{"formula": "Cr3Si-type RhNb3", "case": "(111) in-plane biaxial strain of +1%", "xc": "HSE06", "frequency of the lowest Γ-point optical mode (negative values denote imaginary frequencies) [cm-1]": 108.4}
{"formula": "YFrSe2", "sg": "R-3m, #166", "case": "+0.8% [11-20] uniaxial strain", "xc": "PBEsol", "frequency of the lowest Γ-point optical mode (negative values denote imaginary frequencies) [cm-1]": 48.39}
{"formula": "CF5NS2", "sg": "P-1", "case": "at 4 GPa", "xc": "MACE-MPA-0+D3(BJ) (machine-learned potential)", "frequency of the lowest Γ-point optical mode (negative values denote imaginary frequencies) [cm-1]": 64.55}
{"formula": "VP (vanadium phosphide)", "sg": "Cmcm, #63", "xc": "r²SCAN", "frequency of the lowest Γ-point optical mode (negative values denote imaginary frequencies) [cm-1]": 155.4}